DFT results

When GaAg₃ (Pm3̄m) is calculated with DFT-LDA, the lowest zone-center optical phonon frequency (negative if imaginary) is 95.24 1/cm.
We ran PET-OMAD-S (machine-learned potential) on Ga₄P₃Bi (R3m) and found that its lowest zone-center optical phonon frequency (negative if imaginary) is 33.82 1/cm.
We ran r2SCAN meta-GGA on wolframite-type NiMoO4 (P2/c) (+2% biaxial strain in the (010) plane) (remark: not the ground state) and found that its lowest zone-center optical phonon frequency (negative if imaginary) is 95.90 1/cm.
When CdS (cadmium sulfide) (P4₂/mnm) (uniaxial strain ∥ [110]: -1.2%) is calculated with r2SCAN meta-GGA, the lowest zone-center optical phonon frequency (negative if imaginary) is 15.01 1/cm, the mean clamped-ion dielectric constant is 5.172 and the isotropically averaged refractive index n(λ → ∞) is 2.274. When unstrained CdS (P63mc) is measured, the electronic permittivity is 5.24. When unstrained CdS (greenockite, P63mc) is measured, the refractive index is 2.506 (at 589 nm, anisotropic crystal).
When MgSnO₃ (magnesium metastannate) (P2₁/m) is calculated with HSE06 hybrid DFT, the lowest zone-center optical phonon frequency (negative if imaginary) is 93.73 1/cm.
We ran r2SCAN meta-GGA on Al₃NiIr₂Ti₃ (P6̄2m) ((0001) plane strained biaxially by +4.5%, remaining dimensions unchanged) and found that its lowest zone-center optical phonon frequency (negative if imaginary) is 85.41 1/cm.
We ran HSE06 hybrid DFT on LiRuIn2 (Fm-3m) and found that its lowest zone-center optical phonon frequency (negative if imaginary) is 147.3 1/cm.
When HfCo2In (Fm-3m) is calculated with GGA-PBEsol, the lowest zone-center optical phonon frequency (negative if imaginary) is 169.4 1/cm.
When Al₂In₄As₃Sb₃ (P3m1) is calculated with GGA-PBEsol, the lowest zone-center optical phonon frequency (negative if imaginary) is 24.43 1/cm.
When ordered Mo₀.₂₅W₀.₇₅O₃ (Pm) is calculated with r2SCAN meta-GGA, the lowest zone-center optical phonon frequency (negative if imaginary) is -75.70 1/cm.
When HgNa₂SiS₃Te (Cm) is calculated with r2SCAN meta-GGA, the lowest zone-center optical phonon frequency (negative if imaginary) is 34.62 1/cm.
When MgHfO₃ (magnesium hafnate) (R3̄) is calculated with r2SCAN meta-GGA, the lowest zone-center optical phonon frequency (negative if imaginary) is 131.1 1/cm, the mean clamped-ion dielectric constant is 3.709, the isotropically averaged refractive index n(λ → ∞) is 1.926 and the optical birefringence (extraordinary minus ordinary) is -0.136.
When GaRh₂Mn (Fm3̄m) is calculated with optPBE-vdW, the lowest zone-center optical phonon frequency (negative if imaginary) is 176.2 1/cm.
When Ga₃P₂Bi (P3m1) is calculated with r2SCAN meta-GGA (remark: metallic, and in good metals electrons carry most of the heat; the lattice part leaves out scattering by electrons, so may be too high), the lowest zone-center optical phonon frequency (negative if imaginary) is 39.07 1/cm, the directionally averaged lattice thermal conductivity κL at 300 K is 9.605 W/m-K, the basal-plane (⊥ c) lattice thermal conductivity at T = 300 K is 11.62 W/m-K and the directionally averaged lattice thermal conductivity at 300 K without isotope scattering is 9.741 W/m-K.
When Ag₂O₃ (silver(III) oxide) (Fdd2) (ε_biax = -3% in the (100) plane) is calculated with r2SCAN meta-GGA, the lowest zone-center optical phonon frequency (negative if imaginary) is 108.5 1/cm.
When LiYCl4 (C2/m) (+2% uniaxial strain along [010], other dimensions held) is calculated with HSE06+D3, the lowest zone-center optical phonon frequency (negative if imaginary) is 69.46 1/cm.